{"compound": "C6Al2Cl10N2S4", "space_group": "P-1", "system": "at 0.5 GPa", "method": "HSE06+D3", "largest Cl–ligand distance in the first coordination shell [Å]": 2.167, "change in cell volume [%]": -4.965}
{"compound": "GaSCl", "space_group": "Amm2, orthorhombic", "system": "+1.5% (001) biaxial strain", "method": "HSE06+D3", "largest Cl–ligand distance in the first coordination shell [Å]": 2.124, "(001) out-of-plane strain [%]": -0.264}
{"compound": "Ca₄H₆BrCl", "space_group": "C2/m, monoclinic", "system": "under uniaxial strain of +1.5% in the [010] direction", "method": "HSE06", "largest Cl–ligand distance in the first coordination shell [Å]": 3.345, "⟨ε_⊥⟩ [%]": -0.393}
{"compound": "C₆H₈Cl₂N₂Ni", "space_group": "P2/c, monoclinic", "system": "at 3 GPa", "method": "r²SCAN+rVV10", "largest Cl–ligand distance in the first coordination shell [Å]": 2.206, "change in cell volume [%]": -11.21}
{"compound": "YAlCl₆", "space_group": "C2, monoclinic", "system": "-1% (001) biaxial strain", "method": "HSE06+D3", "largest Cl–ligand distance in the first coordination shell [Å]": 2.631, "(001) out-of-plane strain [%]": 0.393}
{"compound": "C2H6Cl5SeTa", "space_group": "Cmc21", "system": "+1% biaxial strain in the (001) plane", "method": "HSE06+D3", "largest Cl–ligand distance in the first coordination shell [Å]": 2.329}
{"compound": "C3H9ClSi", "space_group": "P21/m", "system": "+1% biaxial strain in the (100) plane", "method": "HSE06+D3", "largest Cl–ligand distance in the first coordination shell [Å]": 2.100, "(100) out-of-plane strain [%]": -0.370}
{"compound": "C₂HCl₅", "space_group": "Pnma, orthorhombic", "method": "r²SCAN+D3(BJ)", "largest Cl–ligand distance in the first coordination shell [Å]": 1.777}
{"compound": "C₁₀H₈Cl₂AgI₂N₂", "space_group": "P-1, triclinic", "system": "-2.4% (001) biaxial strain", "method": "r²SCAN+D3(BJ)", "largest Cl–ligand distance in the first coordination shell [Å]": 2.669, "(001) out-of-plane strain [%]": 1.585}
{"compound": "C₁₂H₃₆Cl₁₂O₆S₆Tc₃", "space_group": "P-1, triclinic", "system": "at 3 GPa", "method": "r²SCAN+rVV10", "largest Cl–ligand distance in the first coordination shell [Å]": 2.763, "change in cell volume [%]": -14.54}
{"compound": "ordered Ge₂ZnO₂Br₁.₅Cl₀.₅", "space_group": "P1, triclinic", "system": "at 4 GPa", "method": "r²SCAN+rVV10", "largest Cl–ligand distance in the first coordination shell [Å]": 2.440, "change in cell volume [%]": -9.061}
{"compound": "C₁₂H₁₆Cl₂AuN₄O₂", "space_group": "P-1, triclinic", "system": "-0.8% (001) biaxial strain", "method": "r²SCAN+D3(BJ)", "largest Cl–ligand distance in the first coordination shell [Å]": 2.664, "(001) out-of-plane strain [%]": 0.623}
{"compound": "chlorine", "space_group": "Pbca, orthorhombic", "method": "HSE06+D3", "largest Cl–ligand distance in the first coordination shell [Å]": 1.970}
{"compound": "K₄TlInCl₆", "space_group": "C2/m, monoclinic", "system": "+0.5% (010) biaxial strain", "method": "HSE06", "largest Cl–ligand distance in the first coordination shell [Å]": 3.251, "(010) out-of-plane strain [%]": -0.432}
{"compound": "C4Cl4S3", "space_group": "P-1", "system": "at 1.5 GPa", "method": "r²SCAN+D3(BJ)", "largest Cl–ligand distance in the first coordination shell [Å]": 2.069, "change in cell volume [%]": -9.280}
{"compound": "C₆Cl₄O₂", "space_group": "P2₁/c, monoclinic", "system": "+3% (001) biaxial strain", "method": "HSE06+D3", "largest Cl–ligand distance in the first coordination shell [Å]": 1.686, "(001) out-of-plane strain [%]": -2.924}